Mg2CdHgZn4Te8 [Amm2, #38] by DFT (PBEsol) -> ΔH_mix relative to MgCdZn2Te4 (I-42m) and MgHgZn2Te4 (I-42m) 0.001 meV/atom, orientationally averaged effective hole mass (harmonic average) 0.210 mₑ